First-principles data

the reaction HCOOH* → HCO* + OH* on Mo(110) precovered with 2.3 (EtCp) per nm², 1.75 nm² cell
functional: RPBE//rev-vdW-DF2
barrier height from the adsorbed reactant to the transition state: 1.00 eV
reverse activation energy relative to the separately adsorbed products: 1.77 eV

the reaction ZrBr4(g) + 4 SiH2I2(g) → ZrSi2(s) + 2 SiBr2(g) + 4 H2(g) + 8 I(g)
functional: optB88-vdW//rev-vdW-DF2
remark: this method missed its lab check, putting depositions too far uphill
electronic reaction energy ΔE_r: 17.25 eV
reaction Gibbs energy at 200 °C with all gaseous species at partial pressures of 1 bar: 12.59 eV
reaction Gibbs energy at 300 °C with all gaseous species at partial pressures of 1 bar: 11.65 eV
reaction Gibbs energy at 400 °C with all gaseous species at partial pressures of 1 bar: 10.71 eV

fluorinated bixbyite In2O3(111), with 3.4 F per nm², ligand transfer F* + HCl → Cl* + HF, which hands Cl to a top In atom (originally bonded to 3 O and 3 F), 1.78 nm² cell
functional: r²SCAN+rVV10
remark: not checked against measurements; the reagent may bind far more strongly at the surface's O
binding energy of the reactant on the surface before reaction (negative if bound): -0.22 eV

conversion of [TiO(OH)4]²⁻ and C6H5NO2 to [TiO(C6H4NO2)(OH)3]²⁻ and H2O in the aqueous phase, ligand, in any protonation state: picolinate
functional: PBE0-D3(BJ)/SMD//B3LYP-D4 with no outer waters
remark: not checked against measurements, and ωB97M-V/SMD's mean absolute error on binding constants is 9.3 log units
log_10 K (25 °C): 8.0

clean Y2O3(111) slab with the bixbyite structure, reaction Y* + 3 CH3OH(g) → Y vacancy holding 3 H + Y(OCH3)3(g) at a top Y atom (originally bonded to 5 O), surface area of 1.94 nm² per cell
functional: RPBE//r²SCAN+rVV10
remark: r2SCAN+rVV10 missed its lab check on which materials etch
energy change of the overall reaction per etched atom: 0.94 eV

polar orthorhombic (Pca21) HfO2 with Sr on 3.12% of the cation sites and W on 3.12% of the cation sites, stress-free, one quasi-random Hf30SrWO64 cell, uniform polarization reversal through the tetragonal structure
functional: PBEsol
remark: not checked against measurements; the tetragonal structure is distorted
energy of the polarization-reversed state with respect to the starting state, for a fixed dopant arrangement: -5.8 meV per formula unit
P_sp (half the switching charge along c): 53.2 μC/cm2

interstitial Co in amorphous SrTiO3, net charge 0, mean of per-cell minimum-energy sites
functional: HSE06 on r²SCAN geometries
remark: not checked against measurements; a learned potential made the glass
formation energy with μ_Co set to the energy of an isolated Co atom: -1.39 eV

gas-phase conversion of Ga(CH3)2Cl to Ga(CH3)Cl2 via protonolysis by HCl with release of CH4
functional: PW6B95-D3(BJ)//ωB97X-D3(BJ)
remark: the same calculation in ωB97M-V missed its lab check on activation energies
enthalpic barrier at 298 K from infinitely separated reactants along the singlet reaction path: 37.0 kJ mol⁻¹

amorphous InZnO_x (In/Zn = 1/3), O atom (bonded to 4 Zn; 2.98 Å from the defect) at an O vacancy holding one H (charge +1; as H on metal; the missing O was bonded to 2 In and 2 Zn; nearest metals Zn at 1.9 Å, Zn at 2.2 Å, In at 2.4 Å, In at 2.4 Å and Zn at 3.1 Å)
functional: LAK on r²SCAN geometries
remark: such values missed their lab check; a learned potential made the glass
oxygen-17 quadrupolar coupling C_Q: 1.68 MHz

a-InGaZnO4 obtained at a quenching rate of 3 K ps⁻¹, Ga atom (with a share of the trapped electrons; neighbours O at 1.87, 1.90 and 1.91 Å; nearest metal Ga at 2.54 Å; 1.59 Å from the defect) at an O vacancy with one H 2.2 Å away (charge -1; as H on metal; the missing O was bonded to 2 Ga and 1 Zn; the metals nearest to the vacant site are Ga at 1.6 Å, Ga at 1.6 Å, Zn at 2.1 Å, Ga at 3.2 Å and Zn at 3.4 Å)
functional: r²SCAN
remark: such values missed their lab check; a learned potential made the glass; metals trap two of the electrons, and in HSE06 such forms are almost never as stable as charge +1
⁷¹Ga NMR quadrupolar coupling parameter C_Q: -13.1 MHz
electric-field-gradient (EFG) asymmetry η: 0.88

amorphous GaZnO_x (Ga/Zn = 5/1), Ga atom (bonded to 4 O at 1.83 to 1.88 Å), melt-quench model no. 3, without defects
functional: LAK on r²SCAN geometries
remark: such values missed their lab check; a learned potential made the glass
⁷¹Ga NMR quadrupolar coupling parameter C_Q: 11.7 MHz

α-aluminum(III) oxide, Be-on-Al substitution (Be_Al), M_tot = 1 μ_B at q = 0, M_tot = 0 μ_B at q = -1
functional: HISS
remark: such values missed their lab check
relaxation energy in charge state 0, from the equilibrium geometry of charge state -1: 1.55 eV
dimensionless Huang–Rhys coupling constant S for the defect relaxing in charge state 0 from its charge -1 geometry: 22
effective vibrational quantum ħΩ at charge 0 along the generalized coordinate Q between charge states 0 and -1: 62 meV
relaxation energy in charge state -1, from the equilibrium geometry of charge state 0: 1.70 eV
dimensionless Huang–Rhys coupling constant S for the defect relaxing in charge state -1 from its charge 0 geometry: 23
effective vibrational quantum ħΩ at charge -1 along the generalized coordinate Q between charge states 0 and -1: 67 meV

GeO2 on Ge(001), Ge dangling bond (backed by three Ge) (charge 0; spin moment 1 μB; 1.5 Å into the Ge from the interface; nearest its centre are Ge at 0.0 Å, Ge at 2.4 Å and Ge at 2.4 Å) in a stack
functional: PBEsol on HSE06 geometries
remark: atoms' shifts narrowly missed their lab check; one small model of the interface
defect-induced Ge 2p BE shift in the initial-state approximation (one atom, 0.0 Å from the defect center): 0.06 eV
defect-induced initial-state Ge 2p binding-energy shift averaged over 3 atoms 2.4 Å from the defect center: -0.01 eV
defect-induced O 1s BE shift in the initial-state approximation (one atom, 3.3 Å from the defect center): 0.11 eV
defect-induced O 1s BE shift in the initial-state approximation (one atom, 3.4 Å from the defect center): -0.01 eV
defect-induced initial-state O 1s binding-energy shift averaged over 2 atoms 3.5 Å from the defect center: -0.01 eV
defect-induced Ge 2p BE shift in the initial-state approximation (one atom, 3.8 Å from the defect center): -0.01 eV

tetragonal (P42/nmc) Hf0.5Zr0.5O2 with Tb on 6.25% of the cation sites and compensating vacancies on 1.56% of the O sites, stress-free, one quasi-random Hf15Zr15Tb2O63 cell
functional: r²SCAN+rVV10
mean Bader net atomic charge on terbium: 2.22 e
mean Bader net atomic charge on hafnium: 2.73 e
mean Bader net atomic charge on zirconium: 2.70 e
mean Bader net atomic charge on oxygen: -1.36 e

interstitial H near the interface of Al2O3 on In-terminated InP(001), 0.3 Å into the InP from interface 2, the lower cation-terminated (001) face of InP against Al2O3, bonded to 1 O at charge +1, bonded to 1 O at charge -1, Fermi level at the VBM of InP, against H2 molecules
functional: HISS
remark: one site in one model; includes a wider rearrangement of the stack; the H stays a proton, with its electrons on the stack's own atoms; not checked against measurements
defect formation energy E_f for q = 0: 0.27 eV

amorphous indium gallium zinc oxide with an atomic ratio of In:Ga:Zn = 5:1:3, Zn atom (neighbours O at 1.90, 1.94, 1.99 and 2.04 Å; nearest metal Zn at 3.08 Å; 2.09 Å from the defect) at an O vacancy (charge +2; the missing O was bonded to 3 In and 1 Zn; nearest metals Zn at 2.1 Å, In at 2.5 Å, In at 2.6 Å, In at 2.8 Å and Zn at 3.1 Å)
functional: LAK on r²SCAN geometries
remark: such values missed their lab check; a learned potential made the glass; includes a lasting rearrangement of the glass
zinc-67 quadrupolar coupling C_Q: -20.9 MHz
electric-field-gradient (EFG) asymmetry η: 0.34

aqueous conversion of [NbO(H2PO4)2(OH)(H2O)2] (distorted octahedral, singlet, ligand bound by 2 phosphoryl O, protonated at phosphoryl O ×4) to [NbO(H2PO4)(H3PO4)(OH)2(H2O)] (octahedral, singlet, ligand bound by 2 phosphoryl O, protonated at phosphoryl O ×5), balanced by liquid water; ligand, in any protonation state: phosphate
functional: PBE0-D3(BJ)/SMD//B3LYP-D4 with no outer waters
remark: not checked against measurements
standard Gibbs free energy change at 25 °C: 3.8 kJ mol⁻¹

Si(001) with an overlayer of Si3N4, N atom (bonded to 1 H at 1.03 Å and 3 Si at 1.84 to 1.89 Å; 3.4 Å from the defect's centre; 1.4 Å into the amorphous Si3N4 from the interface) at interstitial H (charge +1; 0.4 Å into the amorphous Si3N4 from the interface) in a stack
functional: PBEsol ΔSCF on HSE06 geometries
remark: atoms' shifts narrowly missed their lab check; one small model of the interface; a bond of the stack has broken
ΔE_B(N 1s) referenced to the average line position inside the a-Si3N4 layer without the defect: 1.75 eV
ΔE_init(N 1s) relative to the mean binding energy inside defect-free a-Si3N4: 1.94 eV
N 1s final-state shift, referenced to the mean peak position in the interior of the pristine amorphous Si3N4: -0.19 eV

tetragonal SrTiO3 in I4/mcm, Ru on Ti's site, charge +2, spin 1, about C1 symmetry, nucleus: O with 1 Ti at 1.96 Å, 1 Ru at 1.97 Å and 2 Sr at 2.72 to 2.76 Å, 1.97 Å from the atom with the most spin
functional: HSE06
remark: some of the distortion may be the host's own
¹⁷O isotropic hyperfine coupling constant: -1.32 MHz
¹⁷O dipolar hyperfine coupling T (A∥ = a_iso + 2T): 3.84 MHz
¹⁷O C_Q: -4.50 MHz
EFG asymmetry (V_xx − V_yy)/V_zz: 0.02
atomic spin population (Voronoi partitioning): 0.088 electrons
PAW-sphere s spin population of the atom: 0.001 electrons

YAl3N4 in Cm, monoclinic, Pt-on-Al substitution (Pt_Al), chemically ordered alloy, 2a site, 4 N neighbors, mean bond length 1.95 Å
functional: DD-RSH-CAM
remark: spin-orbit coupling matters here, and is left out; less sure for a partly filled d or f shell; a charge may not be stable
(-/2-) level relative to the valence band maximum: 2.99 eV
(-/2-) level's depth below the conduction band minimum: 1.27 eV
(2-/3-) level relative to the valence band maximum: 3.13 eV
(2-/3-) level's depth below the conduction band minimum: 1.13 eV

RhCl(CO)2* dissociation to Rh(CO)2* + Cl* on Cl/Rh(211) with an initial coverage of 5.6 Cl atoms/nm², in-plane cell area 1.07 nm²
functional: harmonic transition-state theory on optB88-vdW//rev-vdW-DF2
remark: the same calculation in rev-vdW-DF2 missed its lab check on clean surfaces' barriers; the layer rearranges into a higher form than its reference, and a lower one may exist; no saddle, and the path may rise further; may be too fast, as any rise to the separated fragments isn't counted
log10 of the forward rate coefficient in s⁻¹ at 200 °C: 9.6
log10 of the forward rate coefficient in s⁻¹ at 300 °C: 10.1
log10 of the forward rate coefficient in s⁻¹ at 400 °C: 10.5

wz-AlN:Li,Ti with 8.33% Li and 16.7% Ti as percentages of all cation sites, zero external stress, single Al36Ti8Li4N48 SQS cell, concerted ferroelectric switching via layered hexagonal geometry
functional: r²SCAN+rVV10
remark: this method missed its lab check; real films switch at far lower fields
intrinsic switching field from the maximum slope of the energy path, forward: 13.7 MV/cm
intrinsic coercive field from the maximum slope of the switching path, backward: 15.2 MV/cm

diffusion of the pair of substitutional Mg and a vacancy on Al sites along the Σ5 (310)[001] symmetric tilt grain boundary in θ-CuAl2
functional: PBEsol
remark: not checked against measurements
energy barrier to migration along [001]: 1.35 eV
energy barrier to migration along [1-30]: 2.06 eV
migration barrier along the easiest direction, referenced to bulk: 0.37 eV
migration barrier in the easiest direction minus the bulk's, plus the segregation energy: -0.39 eV

monoclinic ZrO2 in P21/c, C on O's site, on the O site with 3 Zr neighbours at a mean 2.09 Å, net spin 1 μB at charge +1 and 0 μB at charge 0, in a metastable form at charge 0
functional: HISS
remark: one charge is never the lowest (negative U); such values missed their lab check
classical (Franck-Condon) emission energy for radiative electron capture at charge +1: 0.88 eV
vertical defect-to-conduction-band transition energy, initial charge 0: 3.12 eV

single Nb_ad on bare, dimerized Si(100) (buckled, p(2×2)), prior to any reaction with the substrate
functional: HSE06+D3(BJ)//r²SCAN+rVV10
remark: the same calculation in r2SCAN+rVV10 missed its lab check; the intact adatom is only metastable
E_b = E_slab + E_atom − E_slab+atom: 5.53 eV

borophosphosilicate glass with three B and two P to 14 Si (modelled as Si28B6P4O75), reaction B-O + HBr → B-Br + H-O of one molecule with one B-O bond, lowest found in a search over such bonds
functional: r²SCAN+rVV10
remark: this method missed its lab check on reaction energies; the glass is a bond-switching model; the attacked bond doesn't fully break
reaction energy relative to the gas-phase molecule and the pristine glass (negative = exothermic): -0.33 eV

SiO2 on Si(001), 1.5% biaxial tensile strain, Si vacancy (charge +2; 2.1 Å into the Si from the interface; nearest its centre are Si at 0.8 Å, O at 1.1 Å and O at 2.3 Å) in a stack
functional: PBEsol on HSE06 geometries
remark: atoms' shifts narrowly missed their lab check; one small model of the interface; atoms move off their sites
defect-induced Si 2p BE shift in the initial-state approximation (one atom, 4.1 Å from the defect center): 0.46 eV
defect-induced O 1s BE shift in the initial-state approximation (one atom, 4.1 Å from the defect center): 0.53 eV
defect-induced Si 2p core-level binding energy shift (initial-state approximation, single atom at 4.2 Å from the defect centre, lower-valued of 2 groups there): 0.49 eV
initial-state contribution to the defect-induced Si 2p binding-energy shift ΔE_B of an individual atom 4.2 Å from the defect center (algebraically higher of 2 distinct shifts at that distance): 0.55 eV

α-cristobalite SiO2(101) slab with 4.9 single Si–OH groups per square nanometer of surface, reaction Si-O-H* + Sn(NMe2)4 → Si-O-Sn(NMe2)3* + HNMe2 (next cycle's ligand exchange; following O-H* + SiCl4 → O-SiCl3* + HCl and then O-SiCl3* + H2O → O-SiCl2(OH)* + HCl and then O-SiCl2(OH)* + H2O → O-SiCl(OH)2* + HCl and then O-SiCl(OH)2* + H2O → O-Si(OH)3* + HCl; the grafted Si is bonded to one O of the surface), in-plane supercell area of 1.63 nm²
functional: HSE06-D3(BJ)//r²SCAN+rVV10 with a ωB97M-V cluster correction
remark: not checked against measurements
reactant E_ad (negative for exothermic adsorption): -1.48 eV
final-state energy with the by-product desorbed, referenced to the isolated reactants: -1.23 eV
reaction energy from isolated reactants to adsorbed products (before desorption): -1.99 eV
desorption energy of the gas-phase product: 0.76 eV

HfO2 in Pca21, N on O's site next to a vacancy of O, charge +3, at a 3-fold site of O, C1 symmetry, atom: the defect's N, with 1 O and 3 Hf as neighbours
functional: r²SCAN
on-site IFC along the stiffest principal axis (rest of the lattice fixed): 26.0 eV/Å²
second-largest eigenvalue of the single-atom Hessian (all other atoms frozen): 13.3 eV/Å²
on-site force constant along the softest direction (all other atoms fixed): 6.61 eV/Å²

SiH2(NHtBu)2 adsorbed on bare rutile TiO2(110), coverage 0.65 per nm², reacted: its Si on 1 O, rearranged, and in the adsorbate 1 Si-H bond opened and 1 N-H bond formed
functional: HSE06-D3//r²SCAN+rVV10
remark: not checked against measurements; electrons probably enter the slab's conduction band, so it's sensitive to the cell and method; depends on the slab's thickness; other products may be lower
reactive adsorption energy relative to the gas-phase molecule (negative = exothermic): -2.46 eV

Al(CH3)BrCl adsorbed on Al-terminated D023-ZrAl3(110)
functional: optB88-vdW//rev-vdW-DF2
remark: the same calculation in rev-vdW-DF2 missed its lab check
adsorption energy, with more negative values meaning stronger binding: -1.97 eV
formation energy referenced to solid Al and gas-phase HBr, CH4, HCl and H2: -3.74 eV

MFM capacitor at 0 V (ferroelectric: tetragonal P4mm PbZr0.5Ti0.5O3 (001), both electrodes: Al (001)), 16 cation planes thick, ending in (Zr,Ti)O2 below and PbO above, ordered alloy, fcc Al strained to fit the film, abrupt single-domain model, polarized toward the top interface, planes counted from the interface that the polarization points away from
functional: r²SCAN+rVV10
remark: not checked against measurements; an electrode reconstructed
layer-averaged cation Bader charge (cation layer 7): 2.45 e
layer-averaged cation Bader charge (cation layer 8): 1.39 e
layer-averaged cation Bader charge (cation layer 9): 2.45 e
layer-averaged cation Bader charge (cation layer 10): 1.39 e
layer-averaged cation Bader charge (cation layer 11): 2.45 e
layer-averaged cation Bader charge (cation layer 12): 1.39 e